DFT results

r2SCAN+rVV10 run on EtNH2 adsorbed on Si0.5Ge0.5(100)-(2×1), with one H on each dimer atom, not dissociated, surface concentration 0.82E14 cm-2 (remark: one random arrangement of the alloy) finished: shortest nonbonded H···Ge distance between adsorbate H and surface Ge = 3.10 angstrom